Simulation summary

MoVSe3Te (P3m1, no. 156)
functional: rVV10
K_0: 44 GPa

PdPt3Si2 (C222, no. 21)
functional: PBEsol
K_0: 218 GPa

Al3Cu2RhZr3 (P-62m, no. 189)
functional: HSE06
K_0: 136 GPa

La2Al (P4/mmm, no. 123)
functional: PBEsol
K_0: 38 GPa